Simulation summary

Q: What does HSE06 give for silicon on the antimony site in InSb (space group P3m1) (1 in 18) (remark: doubtful)?
A: The substitution energy E_sub is 1.4 eV.

Q: What does PET-OMAD-S (machine-learned potential) give for Zn substituting for Cu in Ca3Cu4Ga4 (space group I-43m) (1 in 16)?
A: The substitution energy E_sub is 0.1 eV.

Q: What does r2SCAN+rVV10 give for lanthanum on the barium site in Sn₂PbBaO₆ (space group Pmm2) (1 in 4)?
A: The substitution energy E_sub is -0.6 eV.

Q: What does HSE06 give for yttrium on the indium site in CuAl2-type In₂Ag (1 in 16) (remark: doubtful: it includes the strain energy of another functional's geometry)?
A: The substitution energy E_sub is -1.2 eV.

Q: What does MACE-MPA-0 (machine-learned potential) give for nickel on the gold site in AuBa₂ (space group P3̄m1) (1 in 9)?
A: The substitution energy E_sub is 1.7 eV.

Q: What does vdW-DF3-opt1 give for bismuth on the tungsten site in W₂B (space group I4/mcm) (1 in 16) (remark: doubtful: it includes the strain energy of another functional's geometry)?
A: The substitution energy E_sub is 5.2 eV.

Task: estimate the LDA result for niobium on the antimony site (6-fold site) in YSb₄Te₇ (space group P3̄m1) (1 in 12) (remark: doubtful: it includes the strain energy of another functional's geometry).
Answer: substitution energy E_sub 0.4 eV

Task: estimate the PET-MAD-S 1.6 (machine-learned potential) result for sulfur on the carbon site in Ti₃C₂Si (space group P6₃/mmc) (1 in 16).
Answer: substitution energy E_sub 0.0 eV

Q: What does SOGGA11 give for palladium on the antimony site in famatinite (Cu₃SbS₄) (1 in 4) (remark: doubtful: it includes the strain energy of another functional's geometry)?
A: The substitution energy E_sub is 0.2 eV.

Q: What does AM05 give for tungsten on the zirconium site in NbZrSi₂As₂ (space group P4mm) (1 in 4) (remark: doubtful: it includes the strain energy of another functional's geometry)?
A: The substitution energy E_sub is 1.7 eV.

Task: estimate the mBEEF result for lead on the tantalum site in trirutile VTa₂O₆ (1 in 8) (remark: not the ground state; doubtful: it includes the strain energy of another functional's geometry).
Answer: substitution energy E_sub 5.8 eV

Q: What does LDA give for gold on the copper site in CuCo₄Ta (space group F4̄3m) (1 in 4) (remark: doubtful: it includes the strain energy of another functional's geometry)?
A: The substitution energy E_sub is -0.1 eV.

Task: estimate the HSE06 result for antimony on the silicon site in YMg₂Si₂ (space group P2/m) (1 in 12) (remark: doubtful: it includes the strain energy of another functional's geometry).
Answer: substitution energy E_sub 0.3 eV

Task: estimate the PBEsol result for tantalum on the chromium site in Cu3Au-type Pt₃Cr (1 in 8).
Answer: substitution energy E_sub -2.1 eV

Q: What does SevenNet-l3i5 (machine-learned potential) give for Li substituting for Ge in TaGe2 (space group P3212) (1 in 18)?
A: The substitution energy E_sub is 0.1 eV.

Task: estimate the OFR2 result for gallium on the zinc site (next to 4 Se) in Zn₂Hg₄Se₃Te₃ (space group P3m1) (1 in 6) (remark: doubtful: it includes the strain energy of another functional's geometry).
Answer: substitution energy E_sub 0.8 eV